Computed values

[DFT-r2SCAN] tetragonal Ca₂Pt₄Al₃Ge (P4̄m2): unscreened Drude plasma energy = 4.47 eV, smallest eigenvalue of the unscreened plasma frequency tensor = 3.09 eV, energy of the lowest plasmon mode = 13.72 eV, −Re(ε)/Im(ε) at a wavelength of 633 nm = 0.54, fraction of incident sunlight absorbed by an opaque specimen = 32 %, luminous transmittance T_lum for a 10 nm thin film = 29 %
[DFT-r2SCAN] rhombohedral YHf₃Al₈ (R3m): unscreened Drude plasma energy = 2.56 eV, energy of the lowest plasmon mode = 16.02 eV, fraction of incident sunlight absorbed by an opaque specimen = 41 %, luminous transmittance T_lum for a 10 nm thin film = 13 %, energy width ΔE of the hyperbolic window = 0.00 eV, mean imaginary part of the interband dielectric function from 800 to 2500 nm = 37
[DFT-r2SCAN] trigonal Mg₇Au₂ (P3̄m1): unscreened Drude plasma energy = 6.52 eV, smallest eigenvalue of the unscreened plasma frequency tensor = 6.10 eV, energy of the lowest plasmon mode = 10.21 eV, −Re(ε)/Im(ε) at a wavelength of 633 nm = 1.5, fraction of incident sunlight absorbed by an opaque specimen = 18 %, luminous transmittance T_lum for a 10 nm thin film = 23 %
[DFT-r2SCAN] monoclinic Au₆Ga₂Sb (C2/m): unscreened Drude plasma energy = 5.60 eV, smallest eigenvalue of the unscreened plasma frequency tensor = 4.67 eV, energy of the lowest plasmon mode = 10.77 eV, −Re(ε)/Im(ε) at a wavelength of 633 nm = 1.0, fraction of incident sunlight absorbed by an opaque specimen = 24 %, luminous transmittance T_lum for a 10 nm thin film = 19 %
[r²SCAN+rVV10] orthorhombic BaAg₂Cl₆ (Immm): unscreened Drude plasma energy = 2.57 eV, smallest eigenvalue of the unscreened plasma frequency tensor = 1.68 eV, energy of the lowest plasmon mode = 2.42 eV, photon-energy span of the clear window above the plasmon = 2.91 eV, fraction of incident sunlight absorbed by an opaque specimen = 71 %, luminous transmittance T_lum for a 10 nm thin film = 77 %
[DFT-r2SCAN] orthorhombic Ta₃V₃Ir₂ (Pmm2): unscreened Drude plasma energy = 3.69 eV, energy of the lowest plasmon mode = 23.60 eV, −Re(ε)/Im(ε) at a wavelength of 633 nm = 0.06, fraction of incident sunlight absorbed by an opaque specimen = 35 %, luminous transmittance T_lum for a 10 nm thin film = 11 %, energy width ΔE of the hyperbolic window = 0.00 eV
[DFT-r2SCAN] cubic ScRh₂Bi (Fm3̄m): unscreened Drude plasma energy = 4.17 eV, energy of the lowest plasmon mode = 13.42 eV, fraction of incident sunlight absorbed by an opaque specimen = 50 %, luminous transmittance T_lum for a 10 nm thin film = 27 %, mean imaginary part of the interband dielectric function from 800 to 2500 nm = 16
[DFT-r2SCAN] tetragonal HfCu₆Si₂ (P4/mmm): unscreened Drude plasma energy = 5.32 eV, smallest eigenvalue of the unscreened plasma frequency tensor = 5.03 eV, energy of the lowest plasmon mode = 17.23 eV, −Re(ε)/Im(ε) at a wavelength of 633 nm = 0.46, fraction of incident sunlight absorbed by an opaque specimen = 35 %, luminous transmittance T_lum for a 10 nm thin film = 33 %
[DFT-r2SCAN] hexagonal Ag₃Au₃Zn₁₀ (P6̄2m): unscreened Drude plasma energy = 5.43 eV, smallest eigenvalue of the unscreened plasma frequency tensor = 5.04 eV, energy of the lowest plasmon mode = 10.66 eV, −Re(ε)/Im(ε) at a wavelength of 633 nm = 1.2, fraction of incident sunlight absorbed by an opaque specimen = 21 %, luminous transmittance T_lum for a 10 nm thin film = 16 %
[DFT-r2SCAN] hexagonal Sr₃RhIn₃Sn₂ (P6̄2m): unscreened Drude plasma energy = 3.22 eV, smallest eigenvalue of the unscreened plasma frequency tensor = 2.61 eV, energy of the lowest plasmon mode = 11.59 eV, −Re(ε)/Im(ε) at a wavelength of 633 nm = 0.11, fraction of incident sunlight absorbed by an opaque specimen = 47 %, luminous transmittance T_lum for a 10 nm thin film = 26 %
[DFT-r2SCAN] hexagonal Nb₄ZnInC₂ (P6̄m2): unscreened Drude plasma energy = 3.35 eV, smallest eigenvalue of the unscreened plasma frequency tensor = 2.85 eV, energy of the lowest plasmon mode = 17.70 eV, fraction of incident sunlight absorbed by an opaque specimen = 46 %, luminous transmittance T_lum for a 10 nm thin film = 26 %, energy width ΔE of the hyperbolic window = 0.00 eV
[DFT-r2SCAN] cubic K₃Ag (Fm3̄m): unscreened Drude plasma energy = 2.89 eV, energy of the lowest plasmon mode = 4.43 eV, photon-energy span of the clear window above the plasmon = 0.70 eV, −Re(ε)/Im(ε) at a wavelength of 633 nm = 2.9, fraction of incident sunlight absorbed by an opaque specimen = 33 %, luminous transmittance T_lum for a 10 nm thin film = 77 %
[DFT-r2SCAN] monoclinic NiAuZn₆ (C2/m): unscreened Drude plasma energy = 6.80 eV, smallest eigenvalue of the unscreened plasma frequency tensor = 5.95 eV, energy of the lowest plasmon mode = 12.16 eV, −Re(ε)/Im(ε) at a wavelength of 633 nm = 0.37, fraction of incident sunlight absorbed by an opaque specimen = 31 %, luminous transmittance T_lum for a 10 nm thin film = 19 %
[DFT-r2SCAN] monoclinic W₂RhPt₆ (C2/m): unscreened Drude plasma energy = 5.20 eV, smallest eigenvalue of the unscreened plasma frequency tensor = 3.53 eV, −Re(ε)/Im(ε) at a wavelength of 633 nm = 0.21, fraction of incident sunlight absorbed by an opaque specimen = 30 %, luminous transmittance T_lum for a 10 nm thin film = 13 %, energy width ΔE of the hyperbolic window = 0.00 eV
[DFT-r2SCAN] orthorhombic ScZn₃ (Cmcm): unscreened Drude plasma energy = 4.47 eV, smallest eigenvalue of the unscreened plasma frequency tensor = 3.90 eV, energy of the lowest plasmon mode = 13.25 eV, −Re(ε)/Im(ε) at a wavelength of 633 nm = 0.18, fraction of incident sunlight absorbed by an opaque specimen = 39 %, luminous transmittance T_lum for a 10 nm thin film = 22 %
[DFT-r2SCAN] orthorhombic TiV₄Ga (Cmmm): unscreened Drude plasma energy = 2.05 eV, smallest eigenvalue of the unscreened plasma frequency tensor = 1.88 eV, energy of the lowest plasmon mode = 18.95 eV, fraction of incident sunlight absorbed by an opaque specimen = 42 %, luminous transmittance T_lum for a 10 nm thin film = 20 %, energy width ΔE of the hyperbolic window = 0.00 eV
[DFT-r2SCAN] cubic La₆CoRuIn₂ (Fm3̄m): unscreened Drude plasma energy = 3.58 eV, energy of the lowest plasmon mode = 10.35 eV, −Re(ε)/Im(ε) at a wavelength of 633 nm = 0.16, fraction of incident sunlight absorbed by an opaque specimen = 41 %, luminous transmittance T_lum for a 10 nm thin film = 27 %, mean imaginary part of the interband dielectric function from 800 to 2500 nm = 41
[DFT-r2SCAN] Ta3Ge2 (P4/mbm): unscreened Drude plasma energy = 3.98 eV, smallest eigenvalue of the unscreened plasma frequency tensor = 3.08 eV, energy of the lowest plasmon mode = 20.82 eV, −Re(ε)/Im(ε) at a wavelength of 633 nm = 0.03, fraction of incident sunlight absorbed by an opaque specimen = 42 %, luminous transmittance T_lum for a 10 nm thin film = 23 %
[DFT-r2SCAN] CaLaPt (Amm2): unscreened Drude plasma energy = 3.70 eV, smallest eigenvalue of the unscreened plasma frequency tensor = 2.61 eV, energy of the lowest plasmon mode = 11.04 eV, −Re(ε)/Im(ε) at a wavelength of 633 nm = 0.52, fraction of incident sunlight absorbed by an opaque specimen = 46 %, luminous transmittance T_lum for a 10 nm thin film = 44 %
[DFT-r2SCAN] orthorhombic NbVW (Imma): unscreened Drude plasma energy = 4.31 eV, smallest eigenvalue of the unscreened plasma frequency tensor = 4.04 eV, energy of the lowest plasmon mode = 10.21 eV, fraction of incident sunlight absorbed by an opaque specimen = 40 %, luminous transmittance T_lum for a 10 nm thin film = 11 %, energy width ΔE of the hyperbolic window = 0.00 eV
[DFT-r2SCAN] RuCuP (Pmn21): unscreened Drude plasma energy = 3.96 eV, smallest eigenvalue of the unscreened plasma frequency tensor = 3.65 eV, energy of the lowest plasmon mode = 21.55 eV, fraction of incident sunlight absorbed by an opaque specimen = 44 %, luminous transmittance T_lum for a 10 nm thin film = 26 %, energy width ΔE of the hyperbolic window = 0.00 eV
[DFT-r2SCAN] orthorhombic HfNiIr (Cmcm): unscreened Drude plasma energy = 4.36 eV, smallest eigenvalue of the unscreened plasma frequency tensor = 4.30 eV, energy of the lowest plasmon mode = 15.45 eV, fraction of incident sunlight absorbed by an opaque specimen = 44 %, luminous transmittance T_lum for a 10 nm thin film = 17 %, energy width ΔE of the hyperbolic window = 0.00 eV
[DFT-r2SCAN] orthorhombic ScZrGa₃ (Cmcm): unscreened Drude plasma energy = 4.22 eV, smallest eigenvalue of the unscreened plasma frequency tensor = 2.86 eV, energy of the lowest plasmon mode = 15.73 eV, fraction of incident sunlight absorbed by an opaque specimen = 46 %, luminous transmittance T_lum for a 10 nm thin film = 24 %, energy width ΔE of the hyperbolic window = 0.00 eV
[DFT-r2SCAN] tetragonal La₂AuZn₃Al₄ (P4̄m2): unscreened Drude plasma energy = 4.59 eV, smallest eigenvalue of the unscreened plasma frequency tensor = 4.12 eV, energy of the lowest plasmon mode = 13.04 eV, −Re(ε)/Im(ε) at a wavelength of 633 nm = 0.04, fraction of incident sunlight absorbed by an opaque specimen = 40 %, luminous transmittance T_lum for a 10 nm thin film = 20 %
[DFT-r2SCAN] orthorhombic La₂Pt₅Ga₄ (Fmmm): unscreened Drude plasma energy = 3.59 eV, smallest eigenvalue of the unscreened plasma frequency tensor = 2.51 eV, energy of the lowest plasmon mode = 13.20 eV, −Re(ε)/Im(ε) at a wavelength of 633 nm = 0.09, fraction of incident sunlight absorbed by an opaque specimen = 43 %, luminous transmittance T_lum for a 10 nm thin film = 34 %
[DFT-r2SCAN] orthorhombic YRu₂AlC (Cmcm): unscreened Drude plasma energy = 3.56 eV, smallest eigenvalue of the unscreened plasma frequency tensor = 2.34 eV, energy of the lowest plasmon mode = 16.69 eV, −Re(ε)/Im(ε) at a wavelength of 633 nm = 0.01, fraction of incident sunlight absorbed by an opaque specimen = 44 %, luminous transmittance T_lum for a 10 nm thin film = 27 %
[DFT-r2SCAN] orthorhombic YNiC₂ (Amm2): unscreened Drude plasma energy = 3.22 eV, smallest eigenvalue of the unscreened plasma frequency tensor = 1.89 eV, energy of the lowest plasmon mode = 15.72 eV, interband transition threshold = 0.40 eV, fraction of incident sunlight absorbed by an opaque specimen = 58 %, luminous transmittance T_lum for a 10 nm thin film = 35 %
[DFT-r2SCAN] orthorhombic Sr₃Cu₄Zn₄ (Immm): unscreened Drude plasma energy = 4.85 eV, smallest eigenvalue of the unscreened plasma frequency tensor = 4.58 eV, energy of the lowest plasmon mode = 10.82 eV, −Re(ε)/Im(ε) at a wavelength of 633 nm = 1.3, fraction of incident sunlight absorbed by an opaque specimen = 27 %, luminous transmittance T_lum for a 10 nm thin film = 38 %
[DFT-r2SCAN] orthorhombic Sr₂Rh₂Ga (Immm): unscreened Drude plasma energy = 4.35 eV, smallest eigenvalue of the unscreened plasma frequency tensor = 2.94 eV, energy of the lowest plasmon mode = 6.76 eV, fraction of incident sunlight absorbed by an opaque specimen = 47 %, luminous transmittance T_lum for a 10 nm thin film = 36 %, energy width ΔE of the hyperbolic window = 0.25 eV
[DFT-r2SCAN] monoclinic Hf₂AlSi (P2₁/m): unscreened Drude plasma energy = 3.87 eV, smallest eigenvalue of the unscreened plasma frequency tensor = 3.10 eV, energy of the lowest plasmon mode = 17.62 eV, fraction of incident sunlight absorbed by an opaque specimen = 49 %, luminous transmittance T_lum for a 10 nm thin film = 26 %, energy width ΔE of the hyperbolic window = 0.00 eV
[DFT-r2SCAN] tetragonal RbNaN₄ (I4₁/amd): unscreened Drude plasma energy = 2.00 eV, smallest eigenvalue of the unscreened plasma frequency tensor = 1.11 eV, energy of the lowest plasmon mode = 2.34 eV, photon-energy span of the clear window above the plasmon = 5.04 eV, −Re(ε)/Im(ε) at a wavelength of 633 nm = 6.2, fraction of incident sunlight absorbed by an opaque specimen = 41 %
[DFT-r2SCAN] tetragonal SrRuPdAs₂ (I4̄m2): unscreened Drude plasma energy = 3.76 eV, smallest eigenvalue of the unscreened plasma frequency tensor = 3.42 eV, energy of the lowest plasmon mode = 15.25 eV, fraction of incident sunlight absorbed by an opaque specimen = 50 %, luminous transmittance T_lum for a 10 nm thin film = 36 %, energy width ΔE of the hyperbolic window = 0.00 eV